First-principles data

compound & case & method & remark & bond strength (BDE, 0 K) [eV] \\
\hline
the gas-phase dissociation tBuF → tBu + F & parent molecule: tert-butyl fluoride & r²SCAN-D4//ωB97X-D3(BJ) & not checked against measurements & 4.75 \\
the gas-phase dissociation GeF2Cl2 → GeF2Cl + Cl & - & CCSD(T)//ωB97X-D3(BJ) & not checked against measurements & 4.00 \\
dissociation of TeO$_{2}$F$_{2}$ into TeOF$_{2}$ and O in the gas phase & - & ωB97M-V//ωB97X-D3(BJ) & not checked against measurements & 1.72 \\
reaction RuS(g) → Ru(g) + S(g) & - & ωB97M-V//ωB97X-D3(BJ) & not checked against measurements; an atom's spin-orbit lowering may be too small & 3.92 \\
gas-phase dissociation SiCl2(NHtBu) → SiCl(NHtBu) + Cl & - & ωB97M-V//ωB97X-D3(BJ) & not checked against measurements & 2.58 \\
the gas-phase dissociation AlOBr → AlO + Br & - & ωB97M-V//ωB97X-D3(BJ) & not checked against measurements & 3.63 \\
gas-phase dissociation SnH3(NHMe) → SnH2(NHMe) + H & - & B2GP-PLYP-D3(BJ)//ωB97X-D3(BJ) & not checked against measurements & 2.96 \\
the gas-phase dissociation Sn(allyl) → Sn + allyl & - & CCSD(T)//ωB97X-D3(BJ) & not checked against measurements; an atom's spin-orbit lowering may be too small & 2.04 \\
dissociation of AuBr$_{3}$ into AuBr$_{2}$ and Br in the gas phase & - & PBE0-D3(BJ)//ωB97X-D3(BJ) & not checked against measurements; includes a large, rough spin-orbit shift & 0.89 \\
gas-phase Bi(SH)$_{3}$ fragmentation yielding Bi(SH)$_{2}$ and SH & - & PBE0-D3(BJ)//ωB97X-D3(BJ) & not checked against measurements & 2.33 \\
gas-phase dissociation TaEtCl2 → TaCl2 + C2H5 & - & B2GP-PLYP-D3(BJ)//ωB97X-D3(BJ) & not checked against measurements; a ground state's spin is unsure & 2.88 \\
gas-phase dissociation GaHMe2 → GaHMe + CH3 & - & CCSD(T)//ωB97X-D3(BJ) & not checked against measurements & 3.26 \\
dissociation of TiCl(NH$_{2}$) into Ti(NH$_{2}$) and Cl in the gas phase & - & ωB97M-V//ωB97X-D3(BJ) & not checked against measurements & 5.09 \\
gas-phase dissociation SiH3(iPr) → SiH3 + iPr & - & CCSD(T)//ωB97X-D3(BJ) & not checked against measurements & 3.44 \\
gas-phase dissociation n-C6H14 → CH3CH2CHCH2CH2CH3 + H & parent molecule: hexane & CCSD(T)//ωB97X-D3(BJ) & not checked against measurements & 4.20 \\
gas-phase dissociation Sn(vinyl)2 → Sn(vinyl) + C2H3 & - & PBE0-D3(BJ)//ωB97X-D3(BJ) & not checked against measurements & 2.72 \\
the gas-phase dissociation CuF(OH) → Cu(OH) + F & - & r²SCAN-D4//ωB97X-D3(BJ) & not checked against measurements; the double hybrid and the other functionals disagree & 4.35 \\
dissociation of BF(NH$_{2}$) into B(NH$_{2}$) and F in the gas phase & - & PBE0-D3(BJ)//ωB97X-D3(BJ) & not checked against measurements & 5.76 \\
gas-phase Se(OH)$_{2}$ fragmentation yielding Se(OH) and OH & - & r²SCAN-D4//ωB97X-D3(BJ) & not checked against measurements & 2.80 \\
gas-phase dissociation TiCl3(OSiMe3) → TiCl3 + OSiMe3 & - & ωB97M-V//ωB97X-D3(BJ) & not checked against measurements & 4.62 \\
gas-phase dissociation ZrCpMe2 → ZrMe2 + Cp & - & ωB97M-V//ωB97X-D3(BJ) & not checked against measurements; a ground state's spin is unsure & 4.63 \\
dissociation of SeO(OH)$_{2}$ into Se(OH)$_{2}$ and O in the gas phase & - & r²SCAN-D4//ωB97X-D3(BJ) & not checked against measurements & 4.29 \\
gas-phase dissociation Hf(NHMe)(OMe)3 → Hf(OMe)3 + NHMe & - & ωB97M-V//ωB97X-D3(BJ) & not checked against measurements & 4.18 \\
gas-phase dissociation MoCl4(PMe3) → MoCl3(PMe3) + Cl & - & B2GP-PLYP-D3(BJ)//ωB97X-D3(BJ) & not checked against measurements; a ground state's spin is unsure & 3.47 \\
gas-phase dissociation Sb(OEt)3 → Sb(OEt)2 + OEt & - & B2GP-PLYP-D3(BJ)//ωB97X-D3(BJ) & not checked against measurements; a structure keeps a stray imaginary mode & 3.29 \\
gas-phase dissociation Nb(NtBu)Cl → Nb(NtBu) + Cl & - & r²SCAN-D4//ωB97X-D3(BJ) & not checked against measurements & 4.73 \\
the gas-phase dissociation SiF2(NH2)2 → SiF2(NH2) + NH2 & - & r²SCAN-D4//ωB97X-D3(BJ) & not checked against measurements & 4.72 \\
the gas-phase dissociation H2S → SH + H & - & CCSD(T)//ωB97X-D3(BJ) & not checked against measurements & 3.84 \\
gas-phase dissociation Ru(CO)3(NCMe) → Ru(CO)3 + MeCN & NCMe: acetonitrile & B2GP-PLYP-D3(BJ)//ωB97X-D3(BJ) & not checked against measurements & 1.58 \\
gas-phase dissociation IrCp(C2H4)2 → IrCp(C2H4) + C2H4 & - & B2GP-PLYP-D3(BJ)//ωB97X-D3(BJ) & not checked against measurements & 2.28 \\
the gas-phase dissociation GeMe3(OPh) → GeMe3 + OPh & - & B2GP-PLYP-D3(BJ)//ωB97X-D3(BJ) & not checked against measurements; spin-contaminated & 3.61 \\
dissociation of CHClBr$_{2}$ into CClBr$_{2}$ and H in the gas phase & - & CCSD(T)//ωB97X-D3(BJ) & not checked against measurements & 3.97 \\